Computed values

| formula | space group | system | method | remark | result |
|---|---|---|---|---|---|
| MoO(acac) on Mo(321) | - | acac: acetylacetonate | r²SCAN+rVV10//rev-vdW-DF2 | the same calculation in rev-vdW-DF2 missed its lab check | energy of formation from Mo(s), CH4(g), H2O(g) and H2(g) 0.42 eV |
| atomic H adsorbed on Ru(0001) precovered with 0.6 cymene per nm² | - | 1.59 nm² cell, cymene: p-cymene | RPBE//rev-vdW-DF2 | the same calculation in rev-vdW-DF2 missed its lab check on clean surfaces | energy of formation from H2(g) -0.41 eV |
| V_O defect in the interface region of a-Al2O3 on a-InGaZnO4 | - | 0.2 Å into the amorphous InGaZnO4 from interface 1, at a site bonded to 1 Al + 1 Ga + 1 Zn, Fermi level at the VBM of amorphous InGaZnO4, against O2 molecules | r2SCAN | one site in one model; a lower structure may be missing; not checked against measurements | ΔEf, charge state +2 0.25 eV |
| a-InGaZnO (In:Ga:Zn = 2:1:3) with one O atom replaced by F | - | mean over sites, Fermi level at the conduction band minimum, against ½F2 and ½O2 | HISS | a learned potential made the glass; not checked against measurements; some of its traps are shallow in r2SCAN, and may ionise in a larger cell | ΔEf (charge -1) 0.56 eV |
| Mo(N(CH3)2) adsorbed on Mo/Si-terminated tetragonal MoSi2(110) | - | - | RPBE//rev-vdW-DF2 | the same calculation in rev-vdW-DF2 missed its lab check | energy of formation from Mo(s), CH4(g), NH3(g) and H2(g) 3.08 eV |
| interstitial O in amorphous InGaZnO4 (cooled at 270 K/ps) | - | at a site where it rests at charge 0 as a peroxide ion, with O bonded to Zn at 2.00 Å, In at 2.09 Å, and O bonded to In at 2.12 Å, Zn at 2.27 Å, Zn at 2.32 Å, Fermi level at the conduction band minimum, against ½O2 | r2SCAN | a learned potential made the glass; not checked against measurements, and a related check on crystals missed; one site in one model; includes a lasting rearrangement of the glass | ΔEf (charge -2) -1.32 eV |
| PF adsorbate on Ni-terminated δ-Ni2Si(100) (lattice axes b < a < c) | - | - | rev-vdW-DF2 | this method missed its lab check | ΔE_form with HF, PH3 and H2 gases as the energy reference -1.64 eV |
| CCC adsorbate on the Al/Ir-terminated IrAl(110) facet | - | - | optB88-vdW//rev-vdW-DF2 | the same calculation in rev-vdW-DF2 missed its lab check | formation energy relative to CH4(g) and H2(g) 6.17 eV |
| amorphous In-Zn-O (In:Zn = 1:1) containing one interstitial O2 molecule | - | at a site beside a void where it rests at charge 0 as a triplet O2 molecule, with O bonded to no metal, and O bonded to no metal, Fermi level at the conduction band minimum, against O2 gas | DD-PBE0 | a learned potential made the glass; not checked against measurements, and a related check on crystals missed; without dispersion; one site in one model | ΔEf (charge 0) 2.63 eV; ΔEf (charge -1) 0.26 eV; ΔEf (charge -2) 0.01 eV |
| CH3C(N)CO* on Cu(111) | - | - | rev-vdW-DF2 | this method missed its lab check | formation energy with CH4(g), NH3(g), H2O(g) and H2(g) as reference species 5.04 eV |
| a-InGaZnO (In:Ga:Zn = 3:1:1) with one O atom replaced by N | - | at an O site originally bonded to In at 2.12 Å, In at 2.24 Å, In at 2.34 Å, In at 2.37 Å, Fermi level at the conduction band minimum, against ½N2 and ½O2 | HISS | a learned potential made the glass; not checked against measurements, and a related check on crystals missed; one site in one model; includes a lasting rearrangement of the glass | ΔEf (charge +1) 5.23 eV |
| SiF(ads) on CoSi2(111) with Si termination | - | - | rev-vdW-DF2 | this method missed its lab check | ΔE_form with HF, SiH4 and H2 gases as the energy reference -1.73 eV |
| NbI(ads) on NbSi2(10-12) with Si termination | - | - | r²SCAN+rVV10//rev-vdW-DF2 | the same calculation in rev-vdW-DF2 missed its lab check | formation energy, ΔE_form, using solid Nb, HI gas and H2 gas as references -2.28 eV |
| MoO(HCl)NCl3 adsorbed on Mo/N-terminated β-Mo2N(001) | - | - | r²SCAN+rVV10//rev-vdW-DF2 | the same calculation in rev-vdW-DF2 missed its lab check; some starts fell apart, so it may be short-lived | energy of formation from Mo(s), HCl(g), NH3(g), H2O(g) and H2(g) -5.93 eV |
| HCOO on Rh(111) with 11.9 preadsorbed F atoms per nm² | - | 1.01 nm² cell | r²SCAN+rVV10//rev-vdW-DF2 | the same calculation in rev-vdW-DF2 missed its lab check on clean surfaces; the slab's lower magnetic state isn't used | ΔE_form with H2O, CH4 and H2 gases as the energy reference 2.20 eV; ΔΔE_ads vs. clean surface (positive = weaker binding) 1.03 eV |
| interstitial O in amorphous In2O3 | - | at a site where it rests at charge 0 as a peroxide ion, with O bonded to In at 2.15 Å, In at 2.40 Å, and O bonded to In at 2.20 Å, In at 2.23 Å, In at 2.26 Å, Fermi level at the conduction band minimum, against ½O2 | HISS | a learned potential made the glass; not checked against measurements, and a related check on crystals missed; a single hole may be bound too weakly; one site in one model | ΔEf (charge -1) 0.73 eV |
| zirconium carbide | Fm-3m, no. 225 | neutral C monovacancy (V_C) | PBEsol on r²SCAN geometries | not checked against measurements | formation energy relative to diamond 0.97 eV |
| CH3C(C)CH2(ads) on Al3Ta(110) with Al termination | - | - | RPBE//rev-vdW-DF2 | the same calculation in rev-vdW-DF2 missed its lab check | formation energy relative to CH4(g) and H2(g) 5.36 eV |
| OSiO adsorbate on the Co/Si-terminated CoSi(100) facet | - | - | rev-vdW-DF2 | this method missed its lab check | ΔE_form with H2O, SiH4 and H2 gases as the energy reference -2.24 eV |
| a-InGaZnO (In:Ga:Zn = 2:3:1) with one O atom replaced by F | - | mean over sites, Fermi level at the conduction band minimum, against ½F2 and ½O2 | HSE06 | a learned potential made the glass; not checked against measurements | ΔEf (charge +1) -0.63 eV |
| interstitial F in amorphous Ga2O3 | - | at a site where it rests at charge -1 as a fluoride ion, with F bonded to Ga at 2.03 Å, Ga at 2.06 Å, Ga at 2.29 Å, Fermi level at the conduction band minimum, against ½F2 | HISS | a learned potential made the glass; not checked against measurements; one site in one model | ΔEf (charge -1) -4.32 eV |
| an interstitial H2 molecule in amorphous Ga-Zn oxide (Ga:Zn = 5:1) | - | mean over sites beside voids, Fermi level at the conduction band minimum, against H2 gas | HSE06 (relaxed in HSE06) | a learned potential made the glass; not checked against measurements | energy to form the defect with net charge 0 and H2 intact 0.30 eV |
| interstitial F in amorphous In-Zn-O with an In/Zn atomic ratio of 2/1 | - | at a site where it rests at charge -1 as a fluoride ion, with F bonded to In at 2.10 Å, Zn at 2.22 Å, In at 2.47 Å, Fermi level at the conduction band minimum, against ½F2 | HSE06 (relaxed in HSE06) | a learned potential made the glass; not checked against measurements; one site in one model; includes a lasting rearrangement of the glass | ΔEf (charge -1) -2.78 eV |
| N on O's site in amorphous In-Ga-Zn oxide (In:Ga:Zn = 2:1:1) | - | at an O site originally bonded to Ga at 1.84 Å, Zn at 1.86 Å, In at 2.14 Å, Fermi level at the conduction band minimum, against ½N2 and ½O2 | DD-PBE0 | a learned potential made the glass; not checked against measurements, and a related check on crystals missed; one site in one model; includes a lasting rearrangement of the glass | ΔEf (charge +1) 5.07 eV |
| F on O's site in amorphous In-Ga-Zn oxide (In:Ga:Zn = 5:1:6) | - | at an O site originally bonded to Ga at 1.82 Å, In at 2.15 Å, In at 2.16 Å, Fermi level at the conduction band minimum, against ½F2 and ½O2 | HSE06 | a learned potential made the glass; not checked against measurements; one site in one model; may include the glass's own relaxation | ΔEf (charge +1) -0.98 eV; ΔEf (charge -1) 1.81 eV |
| cyclo-CCCHCHCH_ads at the Al/Ni-terminated NiAl(110) surface | - | - | optB88-vdW//rev-vdW-DF2 | the same calculation in rev-vdW-DF2 missed its lab check | formation energy relative to CH4(g) and H2(g) 6.41 eV |
| CH2CC(C)CHCHC adsorbate on the Ni/Si-terminated NiSi(111) facet | - | - | r²SCAN+rVV10//rev-vdW-DF2 | the same calculation in rev-vdW-DF2 missed its lab check | formation energy relative to CH4(g) and H2(g) 9.83 eV |
| Cl_O defect in a-In-Zn-O (In/Zn = 1/2) | - | at an O site originally bonded to Zn at 1.87 Å, Zn at 1.89 Å, In at 2.13 Å, Fermi level at the conduction band minimum, against ½Cl2 and ½O2 | DD-PBE0 | a learned potential made the glass; not checked against measurements; one site in one model; includes a lasting rearrangement of the glass | ΔEf (charge -1) 2.38 eV |
| an O vacancy near the interface of amorphous Al2O3 on amorphous SiO2 | - | 4.4 Å into the amorphous Al2O3 from interface 1, at a site bonded to 3 Al, Fermi level at the VBM of amorphous Al2O3, against O2 molecules | r2SCAN | one site in one model; not checked against measurements | ΔEf, charge state 0 6.20 eV; ΔEf, charge state -1 10.74 eV; ΔEf, charge state -2 15.19 eV |
| an N vacancy near the interface of SiO2 on Si3N4 | - | 2.4 Å into the amorphous Si3N4 from interface 2, at a site bonded to 3 Si, Fermi level at the VBM of amorphous Si3N4, against N2 molecules | HISS | one site in one model; not checked against measurements | ΔEf, charge state +1 2.73 eV; ΔEf, charge state 0 5.67 eV; ΔEf, charge state -1 8.94 eV |
| one H substituting for O in amorphous In-Ga-Zn oxide (In:Ga:Zn = 10:1:1) | - | mean over 5 sites with 3 In around the site, Fermi level at the conduction band minimum, against ½O2 and ½H2 | HSE06 | a learned potential made the glass; not checked against measurements | ΔEf (charge +1) 2.55 eV |
| Ti(N(CH3)2)2 adsorbed on Si-terminated TiSi(210) (axes b < c < a) | - | - | r²SCAN+rVV10//rev-vdW-DF2 | the same calculation in rev-vdW-DF2 missed its lab check | energy of formation from Ti(s), CH4(g), NH3(g) and H2(g) 1.66 eV |